wurtzite-derived zinc silicon nitride, (100) face, 5.3 Å thin film / GGA-PBE / electron affinity: 3.31 eV
Cd2AsCl (P3m1), (11-20) surface, 4.5 Å film / r²SCAN / electron affinity: 3.63 eV